Calculated properties

Al(CH3CH(CH2)CH3)2I adsorbed on Al/Cu-terminated η2-CuAl(001) (axes b < c < a) | r2SCAN+rVV10//rev-vdW-DF2 (remark: the same calculation in rev-vdW-DF2 missed its lab check) | adsorbate binding energy (negative = attractive) -2.15 eV | formation energy w.r.t. Al(s) + CH4(g) + HI(g) + H2(g) 2.55 eV
otherwise clean GaP(110), reaction Al(CH3)2* → AlCH3* + CH3(g) (desorption of a radical) at a surface P atom, 1.25 nm² cell | HSE06-D3(BJ)//r2SCAN+rVV10 (remark: not checked against measurements) | desorption reaction energy 2.78 eV
the gas-phase dissociative ionization e⁻ + MoCp(OMe) → Mo(OMe) + Cp⁺ + 2 e⁻ | CCSD(T)//ωB97X-D3(BJ) (remark: not checked against measurements; a large triples correction) | 0 K thermochemical threshold energy 12.78 eV
InP (indium(III) phosphide), P(In)–Be(In) center, charge +1, Cs symmetry, local vibrational mode: the 2nd highest of 14 found about its light atoms | RPBE at r2SCAN's lattice (remark: further local modes may be missing; the cell may be too small) | ω_harm (64-site cell, 1 k-point) 474 cm^-1